NbO (Pm-3m, cubic), Sb-on-Nb substitution, 16.7% Sb-doped / DFT-PBE / average bond length at the dopant site (4 nearest neighbors): 2.526 Å / volume change per atom: 8.574 %
Si, substitutional Ga impurity, 1 out of 32 / DFT-PBE (remark: doubtful) / average bond length at the dopant site (4 nearest neighbors): 2.406 Å
GaAlS3 (P-1, triclinic), Se-on-S substitution (next to 3 Al and 1 Ga), 1 out of 18 / DFT-PBE / average bond length at the dopant site (4 nearest neighbors): 2.551 Å
ordered Si0.5Ge0.5 (Cc, monoclinic), Ga-on-Si substitution (next to 1 Ge and 3 Si), 1 out of 16 / DFT-PBEsol (remark: doubtful) / average bond length at the dopant site (4 nearest neighbors): 2.410 Å